We ran r2SCAN+U on K3VO3 in C2/m and found that its elastic shear modulus is 20 GPa and its Young's modulus is 51 GPa.

We ran r2SCAN+rVV10 on ordered SnSe0.75S0.25 in Pm and found that its elastic shear modulus is 20 GPa and its Young's modulus is 50 GPa.

We ran DFT (r2SCAN) on TlBa2Cd2V3O12 in I41/acd and found that its elastic shear modulus is 34 GPa and its Young's modulus is 91 GPa.

When Mg11Cu2Sb8 in P-1 is calculated with DFT (r2SCAN), the elastic shear modulus is 21 GPa and the Young's modulus is 55 GPa.

We ran DFT (PBEsol) on AcNiGe3 in I4mm and found that its elastic shear modulus is 55 GPa and its Young's modulus is 139 GPa.

We ran DFT (PBEsol) on PrAu3In2 in P-3m1 and found that its elastic shear modulus is 25 GPa and its Young's modulus is 69 GPa.

When Ir3Sn2Bi in P-62m is calculated with DFT (r2SCAN), the elastic shear modulus is 79 GPa and the Young's modulus is 204 GPa.

We ran r2SCAN+rVV10 on Na2Pt3Sb2O12 in P-1 and found that its elastic shear modulus is 40 GPa and its Young's modulus is 102 GPa.

When YFe3IrAs12 in R-3 is calculated with DFT (r2SCAN), the elastic shear modulus is 99 GPa and the Young's modulus is 238 GPa.

When Na2Ni5CoO12 in P2/m is calculated with r2SCAN+U, the elastic shear modulus is 45 GPa and the Young's modulus is 113 GPa.

We ran r2SCAN+U on Ni2GeO4 (nickel orthogermanate) in Pnma and found that its elastic shear modulus is 72 GPa and its Young's modulus is 186 GPa.

When LaCuO3 in Pnma is calculated with r2SCAN+U, the elastic shear modulus is 45 GPa.